Simulation summary

- Ca2VPt7P3 in I-4m2: r²SCAN average QTAIM charge of Ca 1.44 e, average QTAIM charge of V 1.40 e, average QTAIM charge of Pt -0.56 e, average QTAIM charge of P -0.13 e
- orthorhombic Au₅In₃ in Cmmm, no. 65: r²SCAN average QTAIM charge of Au -0.48 e, average QTAIM charge of In 0.81 e
- Mg6GaAl2 in C2/c: r²SCAN average QTAIM charge of Mg 1.07 e, average QTAIM charge of Ga -3.00 e, average QTAIM charge of Al -1.70 e
- Pd4Pt3Cu in C2/m: r²SCAN average QTAIM charge of Pd 0.06 e, average QTAIM charge of Pt -0.20 e, average QTAIM charge of Cu 0.35 e
- tetragonal SrAl₂Te₄ in I4/m, no. 87: r2SCAN+rVV10 average QTAIM charge of Sr 1.57 e, average QTAIM charge of Al 2.00 e, average QTAIM charge of Te -1.39 e
- Ni2MnIn in I4/mmm: r²SCAN average QTAIM charge of Ni -0.45 e, average QTAIM charge of Mn 0.62 e, average QTAIM charge of In 0.28 e
- ZrFe4Ge2 in Pnnm: r²SCAN average QTAIM charge of Zr 1.60 e, average QTAIM charge of Fe 0.04 e, average QTAIM charge of Ge -0.88 e
- trigonal Li₂CrO₂F in P-3m1, no. 164: r2SCAN+U average QTAIM charge of Li 0.91 e, average QTAIM charge of Cr 1.81 e, average QTAIM charge of O -1.35 e, average QTAIM charge of F -0.92 e